Calculated properties

pristine am-InGaZnO<sub>4</sub> surface, N atom (in C8H24N4Ta; bonded to 2 C and Ta; N-C 1.45 Å, N-Ta 2.05 Å) of the adsorbed product of the step Ta(NMe2)5 → Ta(NMe2)4* + NMe2*, areal coverage of 0.86 per square nanometer
functional: PBEsol ΔSCF on r2SCAN+rVV10 geometries
remark: not checked against measurements; one small patch, and a learned potential made the glass; the product may have lower forms
nitrogen 1s core-level binding-energy shift relative to N bonded to 2 C and Ta in gaseous Ta[N(CH3)2]5, mean of 5 atoms of this kind: 0.66 eV

(101) face of alpha-cristobalite SiO<sub>2</sub> carrying 4.9 hydroxyls per square nanometre as single silanols, N atom (in a molecule with no bond to the surface; bonded to N and 2 C; accepting an H bond from O) of intact adsorbed Me2NNH2, areal coverage of 0.61 per square nanometer
functional: HSE06 ΔSCF on r2SCAN+rVV10 geometries
remark: not checked against measurements
core-level N 1s binding-energy shift (relative to N bonded to N and 2 C in gaseous Me2NNH2): 0.97 eV

OH-terminated m-HfO<sub>2</sub>(-111) (terminal OH: 2.3 nm⁻², bridging OH: 2.3 nm⁻²), N atom (in C9H17HfN2O3; bonded to 2 C and Hf, and to Hf of the surface; one of 2 alike) of the adsorbed product of the step O-Hf(C5H5)(NMe2)2* + O3 → O-Hf(NMe2)2(C5H5O3)* (earlier: HfCp(NMe2)3 binds at O-H and loses NMe2 as HNMe2), areal coverage of 0.76 per square nanometer
functional: HSE06 ΔSCF on r2SCAN+rVV10 geometries
remark: not checked against measurements; the product may have lower forms
core-level shift of N 1s, referenced to N bonded to 2 C and Hf in isolated HfCp(NMe2)3, mean of 3 such atoms: 0.29 eV

alpha-GaN, Sc atom occupying a Ga lattice site neighboring a Si atom occupying a Ga lattice site (Sc<sub>Ga</sub>–Si<sub>Ga</sub>), charge +1, atom: N with 1 Si at 1.75 Å, 2 Ga at 1.99 to 2.00 Å and 1 Sc at 2.12 Å, 1.8 Å from the defect
functional: PBEsol ΔSCF on r2SCAN geometries
remark: such values missed their lab check
change in nitrogen 1s binding energy from its perfect-crystal value: 0.44 eV

(0001)-oriented AlN with three-quarters of a monolayer of fluorine atoms, referenced to the topmost aluminum layer, N atom (bonded to H and 2 C, and to Al of the surface; donating 2 H bonds to F) of intact adsorbed HNMe2, areal coverage of 1.00 per square nanometer
functional: HSE06 ΔSCF on r2SCAN+rVV10 geometries
remark: not checked against measurements; the slab has an unscreened polarization field; a bond of the surface opens
N 1s CLS vs. N bonded to H and 2 C in gas-phase HNMe2: 1.38 eV

bare Si(100), with buckled dimers (p(2×2)), N atom (bonded to 2 C and Hf, and to Si of the surface; one of 2 alike) of intact adsorbed HfCp(NMe2)3, coverage 0.85 per nm²
functional: HSE06 ΔSCF on r2SCAN+rVV10 geometries
remark: not checked against measurements; partly dissociated, with a bond stretched by over 18%
core-level shift of N 1s, referenced to N bonded to 2 C and Hf in isolated HfCp(NMe2)3, mean of 3 such atoms: 1.77 eV

La<sub>2</sub>O<sub>3</sub>(0001) (hexagonal, hydroxylated, 10.0 OH/nm²), N atom (in C12H29N3Ta; bonded to C and Ta; accepting an H bond from O) of the adsorbed product of the step O-H* + Ta(NtBu)(NEt2)3 → O-Ta(NtBu)(NEt2)2* + HNEt2, areal coverage of 0.83 per square nanometer
functional: HSE06 ΔSCF on r2SCAN+rVV10 geometries
remark: not checked against measurements; one of several forms of this termination; the surface is metastable, as it has a lower form; the product may have lower forms; a little less sure, as it converged slowly
core-level N 1s binding-energy shift (relative to N bonded to C and Ta in gaseous Ta(NtBu)(NEt2)3): -1.88 eV

β-Si3N4(0001) with 6.0 NH2 and 6.0 NH per nm², N atom (in C8H20N3W; bonded to 2 H and W) of the adsorbed product of the step N-W(NtBu)2(NMe2)* + NH3 → N-W(NtBu)2(NH2)* + HNMe2 (earlier: W(NtBu)2(NMe2)2 binds at N-H and loses NMe2 as HNMe2), coverage 0.67 per nm²
functional: r2SCAN ΔSCF on r2SCAN+rVV10 geometries
remark: not checked against measurements; the product may have lower forms
shift in N 1s core ionisation energy relative to nitrogen attached to 3 H in NH<sub>3</sub> gas: -2.94 eV
N 1s BE shift, initial-state part (reference: N bonded to 3 H in gas-phase NH<sub>3</sub>): -0.12 eV
screening term in ΔE<sub>B</sub>(N 1s) relative to N bound to 3 H in NH<sub>3</sub>(g): -2.82 eV